Relaxed structures from a DFT study of the step N2H4 → NH2* + NH2* (N2H4 dissociates at its N-N bond) on bare Ru(0001)

They can include metastable forms, forms that only their symmetry keeps from distorting, and reference structures, such as a clean host or a free molecule. Many lattices were held, and may come from another functional. Learned potentials proposed many of the starting structures, and made any amorphous part.

A slab (4 H, 2 N and 64 Ru atoms), relaxed in r2SCAN+rVV10 with the first 32 atoms held:
70
Lattice="10.788 0 0 -5.394 9.3427 0 0 0 19" pbc="T T F"
Ru 0 1.557 4.75
Ru 2.697 1.557 4.75
Ru 5.394 1.557 4.75
Ru 8.091 1.557 4.75
Ru -1.348 3.893 4.75
Ru 1.349 3.893 4.75
Ru 4.046 3.893 4.75
Ru 6.743 3.893 4.75
Ru -2.697 6.229 4.75
Ru 0 6.229 4.75
Ru 2.697 6.229 4.75
Ru 5.394 6.229 4.75
Ru -4.045 8.564 4.75
Ru -1.348 8.564 4.75
Ru 1.349 8.564 4.75
Ru 4.046 8.564 4.75
Ru 1.349 0.779 6.876
Ru 4.045 0.779 6.876
Ru 6.743 0.779 6.876
Ru 9.44 0.779 6.876
Ru 0 3.114 6.876
Ru 2.697 3.114 6.876
Ru 5.394 3.114 6.876
Ru 8.091 3.114 6.876
Ru -1.348 5.45 6.876
Ru 1.349 5.45 6.876
Ru 4.046 5.45 6.876
Ru 6.743 5.45 6.876
Ru -2.697 7.786 6.876
Ru 0 7.786 6.876
Ru 2.697 7.786 6.876
Ru 5.394 7.786 6.876
Ru 2.705 1.542 8.999
Ru 8.099 1.542 8.999
Ru 0.008 1.553 9.001
Ru 5.402 1.553 9.001
Ru -1.33 3.891 8.995
Ru 1.345 3.894 8.996
Ru 4.064 3.891 8.995
Ru 6.739 3.894 8.996
Ru -2.689 6.212 9
Ru 0.008 6.215 8.991
Ru 2.705 6.212 9
Ru 5.402 6.215 8.991
Ru -4.044 8.555 8.998
Ru -1.332 8.556 9
Ru 1.35 8.555 8.998
Ru 4.062 8.557 9
Ru 1.343 0.771 11.049
Ru 6.737 0.771 11.049
Ru 2.698 3.056 11.018
Ru 8.092 3.056 11.018
Ru -2.689 7.836 11.027
Ru 0.007 7.799 11.043
Ru 2.705 7.836 11.027
Ru 5.401 7.799 11.042
Ru 4.059 0.772 11.051
Ru 9.453 0.772 11.051
Ru 0.002 3.085 11.052
Ru 5.396 3.085 11.052
Ru -1.39 5.435 11.108
Ru 1.397 5.438 11.108
Ru 4.004 5.436 11.108
Ru 6.791 5.438 11.108
N -2.694 5.382 12.771
N 2.7 5.382 12.771
H 2.7 4.555 13.363
H 8.094 4.555 13.363
H -2.696 6.198 13.377
H 2.698 6.198 13.377

A slab (4 H, 2 N and 64 Ru atoms), relaxed in rev-vdW-DF2 with the first 32 atoms held:
70
Lattice="10.788 0 0 -5.394 9.3427 0 0 0 19" pbc="T T F"
Ru 0 1.557 4.75
Ru 2.697 1.557 4.75
Ru 5.394 1.557 4.75
Ru 8.091 1.557 4.75
Ru -1.348 3.893 4.75
Ru 1.349 3.893 4.75
Ru 4.046 3.893 4.75
Ru 6.743 3.893 4.75
Ru -2.697 6.229 4.75
Ru 0 6.229 4.75
Ru 2.697 6.229 4.75
Ru 5.394 6.229 4.75
Ru -4.045 8.564 4.75
Ru -1.348 8.564 4.75
Ru 1.349 8.564 4.75
Ru 4.046 8.564 4.75
Ru 1.349 0.779 6.876
Ru 4.045 0.779 6.876
Ru 6.743 0.779 6.876
Ru 9.44 0.779 6.876
Ru 0 3.114 6.876
Ru 2.697 3.114 6.876
Ru 5.394 3.114 6.876
Ru 8.091 3.114 6.876
Ru -1.348 5.45 6.876
Ru 1.349 5.45 6.876
Ru 4.046 5.45 6.876
Ru 6.743 5.45 6.876
Ru -2.697 7.786 6.876
Ru 0 7.786 6.876
Ru 2.697 7.786 6.876
Ru 5.394 7.786 6.876
Ru 2.704 1.546 9.004
Ru 8.098 1.546 9.004
Ru 0.006 1.556 9.006
Ru 5.4 1.556 9.007
Ru -1.332 3.892 9.001
Ru 1.344 3.895 9.002
Ru 4.062 3.892 9.001
Ru 6.738 3.895 9.003
Ru -2.691 6.214 9.006
Ru 0.005 6.218 8.998
Ru 2.703 6.214 9.006
Ru 5.399 6.218 8.998
Ru -4.046 8.555 9.003
Ru -1.334 8.556 9.004
Ru 1.348 8.555 9.003
Ru 4.06 8.556 9.004
Ru 2.697 3.056 11.035
Ru 8.091 3.056 11.035
Ru -2.69 7.837 11.043
Ru 2.704 7.837 11.043
Ru 1.343 0.771 11.064
Ru 4.057 0.773 11.065
Ru 6.737 0.771 11.064
Ru 9.451 0.773 11.065
Ru 0.002 3.087 11.07
Ru 5.396 3.087 11.07
Ru -1.387 5.437 11.124
Ru 1.393 5.441 11.124
Ru 4.007 5.437 11.124
Ru 6.787 5.441 11.124
Ru 0.005 7.798 11.059
Ru 5.399 7.798 11.059
N -2.694 5.382 12.787
N 2.7 5.382 12.787
H 2.7 4.545 13.382
H 8.094 4.545 13.382
H -2.694 6.207 13.398
H 2.699 6.207 13.398

A slab (4 H, 2 N and 64 Ru atoms), relaxed in PBEsol with the first 32 atoms held:
70
Lattice="10.788 0 0 -5.394 9.3427 0 0 0 19" pbc="T T F"
Ru 0 1.557 4.75
Ru 2.697 1.557 4.75
Ru 5.394 1.557 4.75
Ru 8.091 1.557 4.75
Ru -1.348 3.893 4.75
Ru 1.349 3.893 4.75
Ru 4.046 3.893 4.75
Ru 6.743 3.893 4.75
Ru -2.697 6.229 4.75
Ru 0 6.229 4.75
Ru 2.697 6.229 4.75
Ru 5.394 6.229 4.75
Ru -4.045 8.564 4.75
Ru -1.348 8.564 4.75
Ru 1.349 8.564 4.75
Ru 4.046 8.564 4.75
Ru 1.349 0.779 6.876
Ru 4.045 0.779 6.876
Ru 6.743 0.779 6.876
Ru 9.44 0.779 6.876
Ru 0 3.114 6.876
Ru 2.697 3.114 6.876
Ru 5.394 3.114 6.876
Ru 8.091 3.114 6.876
Ru -1.348 5.45 6.876
Ru 1.349 5.45 6.876
Ru 4.046 5.45 6.876
Ru 6.743 5.45 6.876
Ru -2.697 7.786 6.876
Ru 0 7.786 6.876
Ru 2.697 7.786 6.876
Ru 5.394 7.786 6.876
Ru 2.705 1.546 8.979
Ru 8.099 1.546 8.979
Ru 0.007 1.555 8.981
Ru 5.401 1.555 8.981
Ru -1.331 3.891 8.977
Ru 1.345 3.894 8.978
Ru 4.063 3.891 8.977
Ru 6.739 3.894 8.978
Ru -2.689 6.215 8.978
Ru 0.007 6.218 8.975
Ru 2.705 6.215 8.978
Ru 5.401 6.218 8.975
Ru -4.045 8.555 8.977
Ru -1.332 8.557 8.979
Ru 1.35 8.555 8.977
Ru 4.062 8.557 8.979
Ru 1.344 0.772 11.012
Ru 4.057 0.773 11.014
Ru 6.738 0.773 11.012
Ru 9.451 0.773 11.014
Ru 0.002 3.084 11.018
Ru 2.698 3.058 10.988
Ru 5.396 3.084 11.018
Ru 8.092 3.058 10.988
Ru -2.69 7.839 10.994
Ru 0.006 7.802 11.009
Ru 2.704 7.839 10.994
Ru 5.4 7.802 11.009
Ru -1.396 5.436 11.068
Ru 1.404 5.44 11.068
Ru 3.998 5.436 11.068
Ru 6.798 5.44 11.068
N -2.694 5.371 12.711
N 2.7 5.371 12.711
H 2.701 4.531 13.302
H 8.095 4.531 13.302
H -2.695 6.196 13.322
H 2.699 6.196 13.322
